Computed values

## ordered Sc₀.₅In₀.₅N [#166], +2% biaxial strain in the (10-10) plane
PBEsol results
strain energy E_s: 11.34 meV atom⁻¹
average in-plane stress (tensile positive): 7.310 GPa

## ordered KSn₀.₅Ge₀.₅Cl₃ [#6], +0.75% biaxial strain in the (100) plane
PBEsol results
strain energy E_s: 0.038 meV atom⁻¹
average in-plane stress (tensile positive): 0.120 GPa

## ordered MoSSe₀.₅Te₀.₅ [#156], +0.5% biaxial strain in the (0001) plane
rVV10 results
strain energy E_s: 0.659 meV atom⁻¹
average in-plane stress (tensile positive): 0.996 GPa

## TiNbBa₂O₆ [#123], -2% biaxial strain in the (110) plane
PET-OMAD-S (machine-learned potential) results
strain energy E_s: 11.67 meV atom⁻¹
average in-plane stress (tensile positive): -7.385 GPa

## Mo₃NbSe₈ [#25], -0.75% biaxial strain in the (001) plane
PBE+D3(BJ) results
strain energy E_s: 1.084 meV atom⁻¹
average in-plane stress (tensile positive): -1.005 GPa

## AlBiSc₂O₆ [#146], +2% uniaxial strain along [0001], other dimensions held
PBEsol results
strain energy E_s: 2.947 meV atom⁻¹
axial stress under uniaxial loading (tensile positive): 4.213 GPa

## HgSiCSe, 2D form, +1.5% biaxial strain in its plane
PET-OMAD-S (machine-learned potential) results
strain energy E_s: 4.922 meV atom⁻¹
mean in-plane 2D stress (positive = tensile): 1.630 N/m

## SnO (tin monoxide) [#31], +0.5% biaxial strain in the (010) plane
PBE+D3(BJ)+SOC results
remark: doubtful: it relaxed to a cell whose proportions differ from the given one's by over 8%
strain energy E_s: 0.222 meV atom⁻¹
average in-plane stress (tensile positive): 0.339 GPa

## KHAs2O6 [P21/c], +3.6% biaxial strain in the (100) plane
PET-OMat-S (machine-learned potential) results
strain energy E_s: 6.214 meV atom⁻¹
average in-plane stress (tensile positive): 1.838 GPa

## ordered MoSe₀.₅S₁.₅, 2D form, +1.6% biaxial strain in its plane
Stillinger-Weber (force field) results
strain energy E_s: 5.696 meV atom⁻¹
mean in-plane 2D stress (positive = tensile): 1.904 N/m

## PtIr₇ [#65], +2.4% biaxial strain in the (010) plane, other dimensions held
PET-OMAD-S (machine-learned potential) results
strain energy E_s: 36.46 meV atom⁻¹
average in-plane stress (tensile positive): 16.60 GPa

## CsCl-type InPd, -3% uniaxial strain along [110]
MACE-MPA-0 (machine-learned potential) results
strain energy E_s: 3.037 meV atom⁻¹
axial stress under uniaxial loading (tensile positive): -1.802 GPa

## SbNbN₂Cl₂ [#160], +6.75% shear strain between [1-100] and [0001]
r2SCAN+rVV10 results
strain energy E_s: 3.665 meV atom⁻¹
shearing stress (τ): 1.048 GPa

## HgCdSTe [R3m], -1.5% biaxial strain in the (10-10) plane
Stillinger-Weber (force field) results
strain energy E_s: 3.518 meV atom⁻¹
average in-plane stress (tensile positive): -1.321 GPa

## Ni₄CoSi₁₀ [#87], +2% biaxial strain in the (001) plane
MACE-MPA-0 (machine-learned potential) results
strain energy E_s: 5.929 meV atom⁻¹
average in-plane stress (tensile positive): 3.535 GPa

## Mn2Fe3Ni7 [Fmmm], +1% biaxial strain in the (001) plane
MEAM (force field) results
strain energy E_s: 2.287 meV atom⁻¹
average in-plane stress (tensile positive): 3.173 GPa

## ordered Hf₀.₅Zr₀.₅Se₂ [#7], +2% biaxial strain in the (010) plane
PBE results
strain energy E_s: 7.195 meV atom⁻¹
average in-plane stress (tensile positive): 2.531 GPa

## CuAg₃I₄ [#215], +2.4% biaxial strain in the (110) plane, other dimensions held
MACE-MPA-0 (machine-learned potential) results
strain energy E_s: 7.401 meV atom⁻¹
average in-plane stress (tensile positive): 1.359 GPa

## wurtzite Si₀.₅Ge₀.₅, +2.4% uniaxial strain along [11-20], other dimensions held
Tersoff (force field) results
strain energy E_s: 6.227 meV atom⁻¹
axial stress under uniaxial loading (tensile positive): 3.850 GPa

## wurtzite indium nitride [#186], +0.5% biaxial strain in the (11-20) plane
PW91 results
strain energy E_s: 0.483 meV atom⁻¹
average in-plane stress (tensile positive): 0.940 GPa

## SnHfO₄ [#65], +1% biaxial strain in the (001) plane, other dimensions held
PET-OMat-S (machine-learned potential) results
strain energy E_s: 2.995 meV atom⁻¹
average in-plane stress (tensile positive): 3.687 GPa

## NbMo₂N₃ [#174], +1.5% uniaxial strain along [0001], other dimensions held
MACE-MPA-0 (machine-learned potential) results
strain energy E_s: 2.763 meV atom⁻¹
axial stress under uniaxial loading (tensile positive): 5.231 GPa

## ordered PdNiGe₀.₅Si₁.₅ [#6], +3% biaxial strain in the (001) plane, other dimensions held
SevenNet-l3i5 (machine-learned potential) results
strain energy E_s: 24.42 meV atom⁻¹
average in-plane stress (tensile positive): 8.656 GPa

## Ti₂Zr₃HfN₆ [#164], +3% uniaxial strain along [11-20], other dimensions held
SevenNet-l3i5 (machine-learned potential) results
strain energy E_s: 12.36 meV atom⁻¹
axial stress under uniaxial loading (tensile positive): 11.36 GPa

## EuGe2-type calcium disilicide, -2.25% biaxial strain in the (11-20) plane, other dimensions held
LDA results
remark: doubtful
strain energy E_s: 10.49 meV atom⁻¹

## V₂Ti₂HfN₅ [#166], -0.8% uniaxial strain along [0001]
GFN1-xTB (tight binding) results
remark: doubtful: it relaxed to a cell whose proportions differ from the given one's by over 8%
strain energy E_s: 0.209 meV atom⁻¹
axial stress under uniaxial loading (tensile positive): -2.411 GPa

## AgBaAs [#194], +1.5% uniaxial strain along [0001], other dimensions held
SevenNet-l3i5+D3(BJ) (machine-learned potential) results
strain energy E_s: 1.129 meV atom⁻¹
axial stress under uniaxial loading (tensile positive): 0.877 GPa

## ZB indium arsenide, -3% biaxial strain in the (001) plane, other dimensions held
GFN1-xTB (tight binding) results
strain energy E_s: 18.95 meV atom⁻¹
average in-plane stress (tensile positive): -3.875 GPa

## GaIn3Sb4 [Amm2], +3.6% uniaxial strain along [010], other dimensions held
r2SCAN results
strain energy E_s: 10.83 meV atom⁻¹
axial stress under uniaxial loading (tensile positive): 2.753 GPa

## MgGeN₂ (magnesium germanium nitride) [#156], +1.6% uniaxial strain along [0001], other dimensions held
HSE06 results
remark: doubtful: it includes the strain energy of another functional's geometry
strain energy E_s: 8.862 meV atom⁻¹

## AlMoCo6 [P-6m2], +1.6% biaxial strain in the (11-20) plane, other dimensions held
PBE results
remark: doubtful
strain energy E_s: 8.434 meV atom⁻¹

## WHfO₄ [#4], +3% biaxial strain in the (001) plane
PET-MAD-S 1.6 (machine-learned potential) results
strain energy E_s: 23.43 meV atom⁻¹
average in-plane stress (tensile positive): 11.24 GPa